r²SCAN run on added Tl atom in a-SiO2, net charge +1, mean of the cells (remark: a learned potential made the glass) finished: Bader atomic charge of Tl at the migration starting point = 0.89 e, total magnetisation at the starting point of the migration path = 0 Bohr magnetons, nearest-neighbour distance of Tl in the initial state of migration = 2.88 Å, glass strain energy at the initial minimum of the migration path = 0.23 eV
r2SCAN (VASP) run on Ge (Fd-3m), Tl on Ge's site at the intrinsic stacking fault on (111), charge -1 finished: thallium Bader net charge at the nearest site to the fault plane = 0.0 e, d_min(Tl–Ge) at the site closest to the fault plane = 2.594 Å, distance of the Tl atom from its nominal position when occupying the site nearest the fault plane = 0.02 Å, Bader charge on Tl in the bulk-like region far from the fault = 0.0 e, distance from Tl to its nearest Ge neighbor in the bulk-like region far from the fault = 2.583 Å, Tl off-site displacement (far from the fault plane) = 0.00 Å